First-principles data

Within LAK on r²SCAN geometries, an O atom (bonded to 3 In and 1 Zn at 2.04 to 2.24 Å) in a-In-Zn-O (cation ratio In:Zn = 2:1) (melt-quench model no. 8, without defects) (remark: such values missed their lab check; a learned potential made the glass) is found to have a C_Q(¹⁷O) of 1.27 MHz.
The removal of one surface atom as IrF4(g) on initially clean Ir(100) after adsorption of 6.8 F atoms per nm² (lateral cell area of 1.18 nm²) was studied in r²SCAN+rVV10 (remark: not checked against measurements; an upper bound), where its energy required for removal at the least strongly held site found, any ligands being taken from the surface equals 6.07 eV.
Within RPBE//rev-vdW-DF2, the reaction Ti(N(CH3)2)2Cl2* → Ti(N(CH3)2)2Cl* + Cl* on Al-terminated γ-TiAl(110) precovered with 5.8 C2H5 per nm² (1.37 nm² cell) (remark: the barrier may be too high, as the path starts above the reactants' lowest state; the surface itself rearranges; may include the slab's own magnetism; the program warned about an electronic state; the layer rearranges into a higher form than its reference, and a lower one may exist; may include a further rebuilding of the surface; it binds differently on the clean surface) is found to have a coverage-induced shift of the transition-state energy from its clean-surface value, both relative to the gas phase of 2.59 eV.
A Si atom (bonded to 3 O at 1.64 to 1.66 Å and 1 Si at 2.59 Å; 1.9 Å from the defect's centre; 2.1 Å into the amorphous SiO2 from the interface at the Si face (0001) of 4H-SiC) at an O vacancy with added F (charge -1; 0.8 Å into the amorphous SiO2 from the interface at the Si face (0001) of 4H-SiC) in a stack of SiO$_2$ on the {0001} faces of 4H-SiC was studied in HSE06 ΔSCF (remark: atoms' shifts narrowly missed their lab check; one small model of the interface; the passivant doesn't stay bonded at the defect; the frozen core made Si's shifts 12% too large in test molecules; includes this model's interface dipole), where its Si 2p core-level shift relative to the mean binding energy inside defect-free 4H-SiC equals 1.00 eV.